Relaxed structures from a DFT study of interstitial H near the interface of Al2SiO5 on GaN(0001)

They can include metastable forms and reference structures, such as a clean host or a free molecule. Learned potentials proposed many of the starting structures, and made any amorphous part.

A periodic cell (Al30Ga75H5N75O76Si15, net moment 1 μB), relaxed in r2SCAN:
276
Lattice="11.4785 0 0 -0.4415 11.47 0 0.5053 -0.5656 23.5528" pbc="T T T"
N 3.586 0.928 0.036
N 7.236 8.611 0.049
N 0.994 10.139 0.046
N 0.467 1.667 0.068
N 2.695 3.967 0.092
N 8.074 5.557 0.083
N 10.281 7.85 0.069
N 9.38 10.876 0.083
Ga 8.457 0.728 0.506
Ga 5.382 1.499 0.504
Ga 3.637 7.538 0.545
Ga 7.569 3.738 0.557
Ga 4.506 4.52 0.589
Ga 1.416 5.299 0.638
Ga 9.875 6.008 0.617
Ga 6.694 6.83 0.631
Ga 5.846 9.836 0.57
Ga 2.817 10.558 0.598
Ga 2.243 2.196 0.697
Ga 10.685 3.008 0.656
Ga 0.584 8.335 0.663
Ga 8.935 9.085 0.729
Ga -0.332 11.383 0.725
N 8.47 0.691 2.488
N 5.395 1.449 2.485
N 7.596 3.744 2.523
N 3.615 7.564 2.541
N 5.846 9.883 2.535
N 2.292 2.195 2.621
N 10.689 2.983 2.601
N 4.509 4.502 2.56
N 1.426 5.298 2.589
N 9.825 6.041 2.576
N 6.722 6.813 2.588
N 0.562 8.335 2.596
N 8.946 9.103 2.645
N 2.757 10.62 2.561
N -0.346 11.381 2.642
Ga 6.713 0.19 3.175
Ga 3.643 0.927 3.203
Ga 8.909 2.472 3.18
Ga 5.831 3.232 3.17
Ga 2.749 4 3.203
Ga 11.142 4.77 3.223
Ga 8.045 5.529 3.188
Ga 4.945 6.292 3.18
Ga 1.884 7.064 3.241
Ga 10.274 7.818 3.238
Ga 7.155 8.597 3.212
Ga 4.079 9.343 3.185
Ga 1.004 10.117 3.243
Ga 9.35 10.901 3.232
Ga 0.528 1.703 3.257
N 6.717 0.186 5.137
N 8.923 2.468 5.137
N 5.832 3.234 5.13
N 8.046 5.528 5.147
N 4.946 6.294 5.14
N 3.629 0.933 5.163
N 0.537 1.698 5.203
N 2.742 3.991 5.163
N 11.144 4.761 5.168
N 1.869 7.064 5.186
N 10.268 7.831 5.185
N 7.156 8.597 5.164
N 4.071 9.353 5.15
N 0.989 10.123 5.191
N 9.364 10.894 5.178
Ga 11.574 -0.087 5.836
Ga 8.48 0.695 5.796
Ga 5.39 1.458 5.785
Ga 2.31 2.212 5.821
Ga 10.687 2.979 5.796
Ga 7.596 3.74 5.772
Ga 4.509 4.513 5.779
Ga 1.432 5.274 5.805
Ga 9.817 6.038 5.783
Ga 6.708 6.804 5.776
Ga 3.643 7.57 5.805
Ga 0.557 8.344 5.835
Ga 8.925 9.102 5.8
Ga 5.829 9.87 5.795
Ga 2.755 10.621 5.827
N 8.49 0.695 7.744
N 5.377 1.465 7.733
N 10.695 2.977 7.747
N 7.597 3.737 7.727
N 4.5 4.515 7.732
N 9.829 6.037 7.726
N 6.703 6.804 7.728
N 11.566 -0.095 7.8
N 2.301 2.205 7.792
N 1.434 5.278 7.753
N 3.643 7.566 7.751
N 0.568 8.358 7.788
N 8.931 9.096 7.755
N 5.826 9.872 7.751
N 2.747 10.616 7.793
Ga 8.049 5.537 8.315
Ga 6.712 0.201 8.35
Ga 3.636 0.924 8.419
Ga 0.519 1.695 8.41
Ga 8.932 2.479 8.38
Ga 5.818 3.251 8.369
Ga 2.75 4.007 8.402
Ga 11.151 4.76 8.367
Ga 4.943 6.284 8.409
Ga 1.888 7.061 8.405
Ga 10.275 7.822 8.366
Ga 7.157 8.586 8.371
Ga 4.07 9.329 8.435
Ga 9.344 10.877 8.419
Ga 0.988 10.138 8.482
N 8.068 5.551 10.242
N 6.702 0.232 10.274
N 8.943 2.498 10.343
N 5.808 3.268 10.317
N 11.166 4.752 10.32
N 1.894 7.058 10.34
N 10.309 7.8 10.302
N 7.154 8.579 10.318
N 3.632 0.915 10.392
N 0.494 1.681 10.375
N 2.738 4.006 10.372
N 4.94 6.263 10.368
N 4.074 9.3 10.388
N 9.291 10.877 10.391
N 0.98 10.168 10.495
Ga 5.395 1.47 10.944
Ga 2.278 2.204 10.895
Ga 7.591 3.799 10.859
Ga 9.826 6.033 10.859
Ga 6.719 6.786 10.901
Ga 5.845 9.89 10.907
Ga 8.428 0.725 10.966
Ga 10.697 3.002 10.989
Ga 1.431 5.302 10.972
Ga 0.575 8.327 10.973
Ga 8.945 9.031 10.998
Ga 11.473 -0.087 11.082
Ga 4.497 4.512 11.056
Ga 3.641 7.525 11.125
Ga 2.814 10.589 11.122
H 10.193 9.45 12.317
H 8.856 8.474 12.487
O 6.008 10.356 12.618
O 7.566 3.833 12.708
O 9.786 5.69 12.711
O 6.83 6.404 12.687
O 8.335 1.086 12.84
O 5.447 1.816 12.805
O 2.226 2.106 12.759
O 0.985 8.154 12.783
O 11.075 0.412 12.922
O 11.092 3.175 12.897
O 4.16 4.162 12.926
O 1.19 5.453 12.877
O 3.588 7.07 12.905
O 3.293 10.413 12.891
Al 7.101 2.265 13.416
Al 0.61 1.803 13.53
Al 11.135 4.849 13.499
Al 8.184 5.429 13.514
Al 3.858 2.24 13.61
Al 2.162 6.663 13.798
Al 9.498 0.196 13.893
O 8.158 10.077 13.996
Si 6.461 10.08 14.101
Si 0.557 8.804 14.206
Al 6.337 7.041 14.288
O 1.309 10.21 14.445
Si 2.857 10.789 14.381
Si 4.276 4.761 14.46
O 10.499 8.794 14.526
O 3.447 0.887 14.64
O 8.112 7.03 14.635
O 5.947 8.654 14.633
O 8.76 4.478 14.882
O 5.56 5.593 14.862
Al 8.825 8.621 14.881
O 7.104 2.411 15.086
O 4.083 3.247 15.146
O 2.951 5.513 15.113
O 1.192 7.548 15.112
O 6.497 -0.281 15.172
O 0.778 1.744 15.205
O 11.192 5.264 15.277
O 9.716 0.754 15.479
O 3.546 10.277 15.842
Si 9.76 4.766 16.04
Al 0.101 6.768 16.442
O 8.619 9.265 16.431
Al 1.059 0.833 16.582
Si 6.669 2.447 16.582
Al 5.613 -0.367 16.652
O 5.302 1.527 16.844
Al 3.623 2.413 16.765
O 10.106 3.378 16.864
O 0.755 10.585 16.883
Al 9.489 1.382 17.021
O 1.775 3.521 16.983
Al 2.78 5.058 16.978
O 9.685 6.122 16.967
O 6.608 3.901 17.227
O 2.687 0.985 17.306
O 1.458 6.187 17.436
O 11.154 8.156 17.42
Al 2.653 10.643 17.394
O 7.769 1.613 17.531
Al 11.715 3.253 17.712
O 3.887 6.623 17.701
O 6.706 6.795 17.742
O 4.01 3.899 17.758
Si 8.14 9.717 17.85
O 6.527 10.14 17.771
O 11.307 1.4 17.892
Si 0.386 9.434 17.985
Al 8.426 6.742 18.24
O 2.021 9.067 18.204
O 4.206 10.814 18.215
O 9.359 -0.266 18.253
Si 5.316 6.91 18.532
Al 2.406 7.335 18.46
Al 5.564 4.093 18.603
O 8.44 8.454 18.833
O 11.314 4.11 19.172
Al 5.434 10.075 19.226
O 11.239 10.207 19.221
Al 10.746 0.163 19.265
O 8.818 5.313 19.283
O 4.959 8.315 19.288
Al 7.538 1.731 19.39
O 9.163 2.545 19.443
O 6.199 2.823 19.644
O 5.38 5.594 19.559
Si 9.755 4.091 19.668
O 7.083 0.085 19.972
O 2.063 6.966 20.063
O 10.679 0.906 20.917
O 5.345 10.03 21.091
O 1.743 -0.369 21.308
O 7.665 1.978 21.348
O 1.415 2.569 21.312
O 10.115 3.813 21.297
O 2.326 4.728 21.314
O 9.385 7.306 21.304
O 8.038 9.861 21.347
O 4.609 2.614 21.42
O 6.354 7.499 21.35
O 2.927 9.047 21.367
Si 6.24 2.936 21.519
O 6.698 4.48 21.506
Al 5.67 5.877 21.512
O 0.273 6.023 21.475
Si 2.421 6.356 21.504
O 4.052 6.682 21.51
Al 4.607 8.44 21.532
O 0.23 8.649 21.457
Si 6.751 10.808 21.485
Al 9.434 2.143 21.553
Al 0.458 4.234 21.574
Al 7.929 8.143 21.7
Al 0.83 0.993 21.767
Al 3.048 3.207 21.799
Si 1.518 9.594 21.822
Si 10.87 7.317 21.864
H 4.041 0.363 22.568
H 8.541 5.004 22.616
H 9.89 10.233 22.617
N 7.177 -0.337 23.26
N 9.465 1.936 23.444
N 6.313 2.695 23.425
N 2.313 6.525 23.377
N 11.691 4.172 23.518
N 5.474 5.719 23.536
N 4.628 8.741 23.5

A periodic cell (Al30Ga75H5N75O76Si15, charge +1), relaxed in r2SCAN:
276
Lattice="11.4785 0 0 -0.4415 11.47 0 0.5053 -0.5656 23.5528" pbc="T T T"
N 3.589 0.932 0.038
N 0.995 10.145 0.05
N 0.472 1.672 0.074
N 2.699 3.973 0.095
N 8.077 5.563 0.09
N 10.283 7.856 0.074
N 7.239 8.615 0.06
N 9.383 10.88 0.091
Ga 8.46 0.733 0.507
Ga 5.387 1.503 0.502
Ga 3.639 7.542 0.545
Ga 7.573 3.743 0.557
Ga 4.511 4.524 0.587
Ga 1.421 5.305 0.637
Ga 9.879 6.014 0.619
Ga 6.697 6.835 0.636
Ga 5.849 9.842 0.573
Ga 2.819 10.563 0.597
Ga 2.248 2.202 0.696
Ga 10.689 3.014 0.656
Ga 0.587 8.34 0.664
Ga 8.939 9.089 0.735
Ga -0.329 11.388 0.728
N 8.473 0.696 2.494
N 5.398 1.454 2.487
N 7.599 3.75 2.528
N 3.617 7.569 2.545
N 5.849 9.888 2.543
N 2.295 2.201 2.623
N 10.691 2.989 2.605
N 4.512 4.507 2.562
N 1.429 5.303 2.592
N 9.828 6.049 2.583
N 6.725 6.819 2.597
N 0.562 8.341 2.602
N 2.758 10.626 2.563
N -0.345 11.386 2.649
N 8.948 9.108 2.656
Ga 6.715 0.197 3.173
Ga 3.646 0.933 3.199
Ga 8.912 2.477 3.178
Ga 5.834 3.237 3.166
Ga 2.753 4.005 3.198
Ga 11.145 4.776 3.22
Ga 8.048 5.534 3.187
Ga 4.946 6.296 3.175
Ga 1.886 7.07 3.238
Ga 10.275 7.824 3.241
Ga 7.157 8.602 3.215
Ga 4.08 9.348 3.18
Ga 1.006 10.123 3.24
Ga 9.351 10.906 3.234
Ga 0.531 1.711 3.252
N 6.719 0.193 5.142
N 8.924 2.474 5.14
N 5.834 3.239 5.132
N 4.947 6.298 5.141
N 3.632 0.94 5.163
N 0.54 1.706 5.204
N 2.744 3.998 5.162
N 11.144 4.769 5.172
N 8.049 5.533 5.154
N 1.869 7.071 5.19
N 10.268 7.839 5.2
N 7.159 8.603 5.179
N 4.071 9.359 5.151
N 0.99 10.129 5.195
N 9.364 10.898 5.191
Ga 11.58 -0.078 5.824
Ga 8.479 0.704 5.791
Ga 5.39 1.466 5.78
Ga 2.313 2.219 5.812
Ga 10.688 2.986 5.789
Ga 7.596 3.745 5.768
Ga 4.51 4.517 5.773
Ga 1.434 5.278 5.797
Ga 9.818 6.042 5.781
Ga 6.706 6.804 5.766
Ga 3.645 7.575 5.797
Ga 0.561 8.35 5.83
Ga 8.925 9.108 5.804
Ga 5.825 9.879 5.786
Ga 2.758 10.629 5.82
N 5.379 1.471 7.734
N 10.694 2.986 7.747
N 7.598 3.744 7.73
N 4.5 4.518 7.732
N 1.435 5.281 7.75
N 9.831 6.045 7.738
N 6.698 6.8 7.729
N 3.645 7.571 7.749
N 11.572 -0.081 7.799
N 8.489 0.706 7.751
N 2.306 2.212 7.788
N 0.57 8.366 7.797
N 8.927 9.104 7.797
N 5.817 9.882 7.751
N 2.745 10.624 7.791
Ga 6.709 0.209 8.348
Ga 8.047 5.539 8.312
Ga 7.12 8.582 8.334
Ga 3.638 0.931 8.415
Ga 0.527 1.713 8.396
Ga 8.934 2.492 8.38
Ga 5.818 3.256 8.366
Ga 2.752 4.012 8.396
Ga 11.157 4.763 8.363
Ga 4.936 6.283 8.405
Ga 1.895 7.059 8.392
Ga 10.29 7.817 8.35
Ga 4.059 9.335 8.428
Ga 9.357 10.913 8.387
Ga 0.992 10.151 8.473
N 8.068 5.556 10.245
N 6.707 0.234 10.276
N 8.946 2.502 10.347
N 5.809 3.273 10.317
N 11.166 4.765 10.319
N 1.894 7.056 10.327
N 10.298 7.828 10.349
N 7.12 8.57 10.32
N 3.634 0.921 10.39
N 0.499 1.704 10.364
N 2.736 4.013 10.368
N 4.931 6.263 10.372
N 4.061 9.302 10.384
N 9.314 10.892 10.422
N 0.975 10.182 10.493
Ga 8.897 9.068 10.677
Ga 5.395 1.478 10.946
Ga 2.285 2.215 10.895
Ga 7.589 3.798 10.861
Ga 9.824 6.019 10.868
Ga 6.699 6.758 10.901
Ga 5.814 9.907 10.909
Ga 8.419 0.741 10.981
Ga 10.698 3.014 10.992
Ga 1.434 5.305 10.977
Ga 0.611 8.338 10.95
Ga 11.508 -0.042 11.07
Ga 4.49 4.507 11.057
Ga 3.634 7.529 11.13
Ga 2.813 10.602 11.126
H 8.524 8.138 12.508
H 9.268 8.265 12.562
O 5.994 10.347 12.619
O 7.556 3.849 12.712
O 9.792 5.692 12.722
O 6.898 6.478 12.699
O 0.987 8.181 12.748
O 8.338 1.091 12.845
O 5.45 1.819 12.806
O 2.224 2.102 12.755
O 11.085 0.382 12.912
O 11.092 3.166 12.895
O 4.157 4.164 12.925
O 1.187 5.455 12.876
O 3.578 7.073 12.903
O 3.294 10.415 12.887
Al 7.101 2.272 13.424
Al 0.612 1.79 13.533
Al 11.141 4.837 13.512
Al 8.193 5.422 13.534
Al 3.857 2.239 13.614
Al 2.167 6.647 13.81
Al 9.5 0.185 13.894
O 8.165 10.048 13.933
Si 6.465 10.079 14.098
Si 0.552 8.812 14.172
Al 6.364 7.051 14.328
O 10.466 8.857 14.347
O 1.321 10.198 14.448
Si 2.865 10.787 14.383
Si 4.287 4.759 14.46
O 3.446 0.886 14.636
O 5.953 8.66 14.648
O 8.138 7.05 14.678
O 5.587 5.583 14.834
O 8.772 4.478 14.893
Al 8.848 8.648 14.913
O 7.116 2.424 15.089
O 4.092 3.247 15.145
O 2.969 5.521 15.117
O 1.141 7.535 15.076
O 6.531 -0.275 15.169
O 0.779 1.743 15.205
O 11.204 5.245 15.284
O 9.712 0.753 15.474
O 3.567 10.281 15.836
Si 9.774 4.755 16.054
O 8.677 9.363 16.421
Al 0.108 6.752 16.451
Al 1.087 0.858 16.595
Si 6.689 2.455 16.588
Al 5.639 -0.364 16.653
O 5.324 1.53 16.839
Al 3.656 2.416 16.775
O 10.115 3.369 16.876
O 0.78 10.608 16.877
Al 9.505 1.377 17.026
O 1.777 3.531 16.995
Al 2.791 5.06 16.995
O 9.708 6.116 16.977
O 6.621 3.91 17.229
O 2.715 0.998 17.31
O 11.156 8.188 17.347
O 1.473 6.203 17.436
Al 2.672 10.65 17.391
O 7.786 1.62 17.533
Al 0.244 3.257 17.736
O 3.9 6.621 17.699
O 6.718 6.799 17.731
O 4.027 3.902 17.761
O 6.547 10.144 17.766
O 11.327 1.405 17.901
Si 8.163 9.742 17.854
Si 0.396 9.443 17.958
Al 8.434 6.738 18.247
O 2.028 9.068 18.187
O 4.226 10.816 18.209
O 9.368 -0.242 18.272
Si 5.33 6.914 18.529
Al 2.429 7.346 18.464
Al 5.581 4.098 18.61
O 8.467 8.457 18.801
O 11.316 4.124 19.186
Al 5.449 10.078 19.227
O 11.243 10.197 19.202
Al 10.768 0.164 19.276
O 8.818 5.315 19.288
O 4.971 8.32 19.276
Al 7.549 1.729 19.395
O 9.17 2.551 19.456
O 6.209 2.822 19.644
O 5.397 5.603 19.558
Si 9.756 4.097 19.682
O 7.089 0.083 19.97
O 2.069 6.972 20.061
O 10.689 0.909 20.924
O 5.349 10.031 21.092
O 1.744 -0.365 21.305
O 1.42 2.575 21.316
O 10.116 3.821 21.309
O 2.33 4.734 21.316
O 9.387 7.309 21.306
O 8.041 9.86 21.347
O 7.668 1.973 21.353
O 4.614 2.619 21.421
O 6.358 7.505 21.355
O 2.929 9.05 21.373
Si 6.245 2.938 21.521
O 6.702 4.482 21.508
Al 5.676 5.881 21.515
O 0.282 6.032 21.48
Si 2.424 6.362 21.504
O 4.057 6.687 21.511
Al 4.61 8.445 21.543
O 0.23 8.657 21.46
Si 6.756 10.809 21.487
Al 9.438 2.146 21.555
Al 0.462 4.24 21.576
Al 7.932 8.145 21.713
Al 0.838 0.999 21.773
Al 3.054 3.213 21.799
Si 1.519 9.599 21.823
Si 10.873 7.324 21.867
H 4.045 0.368 22.57
H 8.544 5.01 22.623
H 9.894 10.235 22.624
N 7.181 -0.336 23.264
N 9.468 1.94 23.448
N 6.318 2.699 23.428
N 2.317 6.531 23.381
N 11.695 4.178 23.524
N 5.478 5.725 23.541
N 4.632 8.746 23.507

A periodic cell (Al30Ga75H5N75O76Si15, charge -1), relaxed in r2SCAN:
276
Lattice="11.4785 0 0 -0.4415 11.47 0 0.5053 -0.5656 23.5528" pbc="T T T"
N 3.583 0.925 0.031
N 7.234 8.608 0.043
N 0.991 10.136 0.041
N 0.464 1.665 0.063
N 2.691 3.965 0.086
N 8.071 5.553 0.08
N 10.278 7.846 0.062
N 9.378 10.872 0.078
Ga 8.455 0.724 0.508
Ga 5.38 1.497 0.502
Ga 3.635 7.536 0.539
Ga 7.566 3.735 0.56
Ga 4.503 4.518 0.588
Ga 1.409 5.294 0.632
Ga 9.874 6.002 0.612
Ga 6.692 6.827 0.629
Ga 5.844 9.833 0.566
Ga 2.816 10.554 0.594
Ga 2.24 2.194 0.693
Ga 10.684 3.006 0.655
Ga 0.581 8.33 0.659
Ga 8.934 9.08 0.725
Ga -0.334 11.38 0.722
N 8.471 0.684 2.485
N 5.396 1.443 2.48
N 7.597 3.736 2.523
N 3.615 7.556 2.531
N 5.847 9.877 2.528
N 2.29 2.189 2.615
N 10.689 2.976 2.598
N 4.507 4.494 2.556
N 1.424 5.289 2.583
N 9.827 6.032 2.569
N 6.722 6.806 2.583
N 0.562 8.327 2.588
N 8.947 9.095 2.638
N 2.757 10.614 2.554
N -0.346 11.374 2.636
Ga 6.714 0.183 3.176
Ga 3.643 0.923 3.202
Ga 8.911 2.463 3.187
Ga 5.831 3.225 3.173
Ga 2.747 3.992 3.207
Ga 11.141 4.761 3.23
Ga 8.047 5.522 3.191
Ga 4.944 6.284 3.18
Ga 1.884 7.055 3.238
Ga 10.274 7.809 3.237
Ga 7.157 8.589 3.212
Ga 4.08 9.334 3.18
Ga 1.004 10.11 3.243
Ga 9.35 10.892 3.234
Ga 0.527 1.696 3.261
N 6.722 0.177 5.133
N 8.928 2.456 5.139
N 5.836 3.225 5.127
N 8.052 5.517 5.144
N 4.946 6.281 5.135
N 4.078 9.339 5.136
N 3.632 0.93 5.154
N 0.538 1.685 5.199
N 2.74 3.978 5.162
N 11.146 4.748 5.172
N 1.871 7.051 5.178
N 10.27 7.818 5.177
N 7.161 8.585 5.158
N 0.992 10.112 5.184
N 9.365 10.882 5.172
Ga 11.574 -0.1 5.847
Ga 8.486 0.681 5.808
Ga 5.393 1.448 5.788
Ga 2.305 2.197 5.834
Ga 10.693 2.963 5.815
Ga 7.601 3.729 5.78
Ga 4.508 4.5 5.784
Ga 1.433 5.264 5.816
Ga 9.822 6.029 5.795
Ga 6.71 6.791 5.776
Ga 3.642 7.559 5.807
Ga 0.559 8.33 5.835
Ga 8.93 9.091 5.808
Ga 5.833 9.859 5.794
Ga 2.765 10.613 5.816
N 8.5 0.678 7.749
N 5.385 1.456 7.73
N 7.604 3.724 7.729
N 4.498 4.497 7.732
N 9.837 6.026 7.732
N 6.704 6.784 7.718
N 3.643 7.553 7.747
N 5.835 9.861 7.739
N 11.566 -0.121 7.795
N 2.292 2.184 7.798
N 10.705 2.953 7.762
N 1.437 5.265 7.759
N 0.572 8.34 7.773
N 8.937 9.08 7.752
N 2.774 10.61 7.761
Ga 8.055 5.527 8.321
Ga 6.72 0.189 8.355
Ga 3.642 0.912 8.421
Ga 8.939 2.461 8.396
Ga 5.823 3.24 8.374
Ga 2.745 3.985 8.414
Ga 11.154 4.74 8.384
Ga 4.943 6.269 8.407
Ga 1.885 7.054 8.424
Ga 10.283 7.818 8.389
Ga 7.162 8.57 8.37
Ga 4.08 9.318 8.431
Ga 0.513 1.648 8.465
Ga 1.016 10.124 8.461
Ga 9.352 10.852 8.461
N 8.073 5.542 10.244
N 6.703 0.224 10.276
N 5.816 3.26 10.319
N 11.165 4.727 10.331
N 10.316 7.799 10.319
N 7.144 8.552 10.292
N 3.643 0.914 10.388
N 0.479 1.595 10.422
N 8.943 2.484 10.354
N 2.729 3.979 10.378
N 4.937 6.24 10.357
N 1.888 7.054 10.354
N 4.102 9.281 10.379
N 1.078 10.148 10.396
N 9.263 10.835 10.414
Ga 5.398 1.461 10.945
Ga 2.251 2.164 10.905
Ga 7.601 3.791 10.864
Ga 9.835 6.03 10.862
Ga 6.715 6.776 10.893
Ga 5.868 9.87 10.895
Ga 8.437 0.704 10.978
Ga 10.712 2.955 11.006
Ga 1.43 5.294 10.976
Ga 0.568 8.378 11.012
Ga 4.489 4.494 11.05
Ga 3.645 7.511 11.118
Ga 8.926 8.997 11.068
Ga 2.839 10.575 11.088
Ga 11.02 11.16 11.25
H 10.864 9.741 12.17
H 8.772 8.449 12.498
O 6.008 10.332 12.612
O 7.556 3.848 12.713
O 9.78 5.713 12.717
O 6.813 6.404 12.682
O 8.286 1.098 12.848
O 5.425 1.824 12.806
O 2.209 2.124 12.774
O 1.095 8.116 12.808
O 11.09 3.226 12.909
O 4.155 4.165 12.926
O 1.206 5.465 12.882
O 3.641 7.053 12.906
O 3.276 10.431 12.881
O 11.002 0.537 12.991
Al 7.072 2.285 13.413
Al 11.14 4.891 13.495
Al 8.177 5.448 13.519
Al 0.587 1.856 13.555
Al 3.839 2.258 13.609
Al 2.169 6.717 13.769
Al 9.469 0.26 13.923
O 8.161 10.123 14.021
Si 6.466 10.095 14.099
Si 0.555 8.815 14.178
Al 6.316 7.054 14.273
O 1.276 10.24 14.429
Si 2.832 10.808 14.366
Si 4.261 4.782 14.452
O 10.508 8.694 14.532
O 3.434 0.902 14.645
O 8.086 7.03 14.639
O 5.959 8.671 14.649
Al 8.819 8.625 14.84
O 8.758 4.488 14.887
O 5.548 5.605 14.867
O 7.078 2.434 15.085
O 4.063 3.266 15.147
O 2.943 5.536 15.112
O 1.227 7.593 15.128
O 6.473 -0.259 15.156
O 0.776 1.801 15.235
O 11.186 5.304 15.278
O 9.691 0.798 15.517
O 3.522 10.29 15.833
Si 9.757 4.799 16.039
Al 0.11 6.816 16.41
O 8.631 9.261 16.414
Al 5.593 -0.353 16.633
Al 1.042 0.846 16.583
Si 6.648 2.462 16.58
O 5.281 1.543 16.844
Al 3.598 2.435 16.76
O 10.107 3.417 16.884
O 0.739 10.598 16.883
O 1.779 3.544 16.995
Al 2.777 5.085 16.964
O 9.666 6.148 16.966
Al 9.477 1.431 17.051
O 6.603 3.913 17.234
O 2.671 0.999 17.312
O 1.447 6.204 17.43
O 11.152 8.163 17.445
Al 2.641 10.658 17.386
O 7.745 1.625 17.533
Al 0.24 3.276 17.716
O 3.877 6.644 17.708
O 4.005 3.919 17.757
O 6.696 6.802 17.751
Si 8.14 9.724 17.825
O 6.524 10.148 17.756
O 11.3 1.421 17.905
Si 0.378 9.45 17.99
Al 8.422 6.755 18.229
O 2.015 9.087 18.212
O 4.201 10.819 18.205
O 9.349 -0.256 18.254
Si 5.306 6.92 18.537
Al 2.386 7.348 18.455
Al 5.555 4.103 18.602
O 8.432 8.467 18.822
O 11.32 4.108 19.199
Al 5.435 10.085 19.212
O 11.236 10.226 19.227
Al 10.735 0.176 19.26
O 8.818 5.321 19.28
O 4.958 8.325 19.3
Al 7.528 1.738 19.384
O 9.158 2.548 19.419
O 6.191 2.832 19.646
O 5.37 5.601 19.563
Si 9.747 4.094 19.663
O 7.077 0.093 19.968
O 2.059 6.971 20.063
O 10.671 0.912 20.919
O 5.34 10.038 21.085
O 1.74 -0.369 21.308
O 7.665 1.984 21.34
O 1.413 2.566 21.303
O 10.095 3.81 21.296
O 2.323 4.728 21.302
O 9.382 7.313 21.297
O 6.352 7.501 21.347
O 8.033 9.864 21.343
O 4.604 2.615 21.419
O 2.925 9.051 21.361
Si 6.236 2.941 21.515
Al 0.448 4.231 21.547
O 6.697 4.483 21.505
Al 5.668 5.879 21.509
O 0.259 6.018 21.462
Si 2.423 6.355 21.498
O 4.051 6.685 21.506
Al 4.606 8.444 21.516
O 0.229 8.647 21.453
Si 6.747 10.811 21.481
Al 9.429 2.142 21.561
Al 7.925 8.147 21.695
Al 0.825 0.993 21.763
Al 3.043 3.207 21.794
Si 1.515 9.593 21.819
Si 10.866 7.315 21.857
H 4.04 0.361 22.563
H 8.537 4.996 22.613
H 9.887 10.231 22.611
N 7.175 -0.337 23.256
N 9.461 1.933 23.446
N 6.311 2.694 23.42
N 2.309 6.521 23.368
N 11.687 4.166 23.503
N 5.471 5.717 23.53
N 4.627 8.739 23.49
